{"formula": "Pd3CaBa2O6", "sg": "Fmmm", "case": "substitutional gallium impurity at the palladium site (site 2 of 2), on 1 of 6 sublattice sites", "xc": "TASK", "net spin magnetization integrated over the cell [μB]": 1, "maximum local spin moment [μB]": 0.650}
{"formula": "AgAu5", "sg": "P4/mmm", "case": "substitutional magnesium impurity at the silver site, on 1 of 4 sublattice sites", "xc": "hybrid DFT (HSE06)", "average DOS within approximately ±0.4 eV of the Fermi level [states/eV per atom]": 0.243}
{"formula": "HfZr4Se10", "sg": "C2/m", "case": "sheet, 1 layer", "xc": "optB88-vdW", "remark": "doubtful: it includes the strain energy of another functional's geometry", "formation energy from the elements [eV per atom]": -1.32}
{"formula": "CuTlF3", "sg": "I4/mcm", "case": "neutral copper monovacancy, 30-atom supercell", "xc": "hybrid DFT (HSE06)", "average DOS within approximately ±0.4 eV of the Fermi level [states/eV per atom]": 0.229}